Simulation summary

hydroxylated monoclinic-phase HfO$_2$ ($\bar{1}$11), OH site density 2.3 per nm² terminal plus 2.3 per nm² bridging, reaction O-H* + SiH2(NEt2)2 → O-SiH2(NEt2)* + HNEt2 (first ligand exchange), 1.31 nm² cell / r2SCAN+rVV10 (remark: the reference surface relaxed to a lower form) / zero-point correction to the activation barrier (from the adsorbed state) -0.03 eV / zero-point correction to the transition-state energy (relative to the separated reactants) -0.01 eV
α-cristobalite SiO$_2$(101) with a single-silanol density of 4.9 nm⁻², reaction O-Mg(C5H5)* + H2 → O-MgH* + CpH (co-reactant's ligand exchange; following O-H* + MgCp2 → O-Mg(C5H5)* + CpH; the grafted Mg is bonded to one O and one OH of the surface), 1.63 nm² cell / r2SCAN+rVV10 / zero-point correction to the activation barrier (from the adsorbed state) 0.00 eV / zero-point correction to the transition-state energy (relative to the separated reactants) 0.08 eV / zero-point correction to the adsorption energy before reaction 0.08 eV / zero-point correction to the reaction energy (from the separated reactants to the separated products) 0.16 eV
clean Ge(001)-(2×1) apart from the reaction site, reaction PH* → P* + H* (decomposition of an adsorbed fragment; the group's H moves to a surface Ge atom that is bonded to its site) bridging neighbouring atoms of two dimers in one row (Ge and Ge), 2.56 nm² cell / r2SCAN+rVV10 (remark: other bonds change too; the surface rearranged as it relaxed) / zero-point correction to the activation barrier (from the start of the path) -0.08 eV / zero-point correction to the reaction energy 0.00 eV
β-Si$_3$N$_4$(0001) surface with 6.0 Si-H and 6.0 NH groups per nm², etch step (*N)2(*NH)SiH + HF(g) + H2O(g) → (*N)(*NH)SiHF + *NH + H2O(g) (HF breaking the Si-N back bond (to *N), with H2O as the proton's relay), 1.50 nm² cell / r2SCAN+rVV10 / zero-point correction to the activation barrier (from the adsorbed state) 0.01 eV / zero-point correction to the transition-state energy (relative to the separated reactants) 0.20 eV / zero-point correction to the co-adsorption energy of both molecules before reaction 0.19 eV / zero-point correction to the reaction energy (from the separated reactants to the separated products) 0.12 eV
(2×1)-reconstructed Si(100) carrying one H on every dimer atom, etch step (*Si)2(*SiH)SiH + H2O(g) + H2O(g) → (*Si)2SiH(OH) + *SiH2 + H2O(g) (H2O breaking the Si-Si dimer bond, with a second H2O as the proton's relay), 1.18 nm² cell / r2SCAN+rVV10 / zero-point correction to the activation barrier (from the adsorbed state) -0.02 eV / zero-point correction to the co-adsorption energy of both molecules before reaction 0.14 eV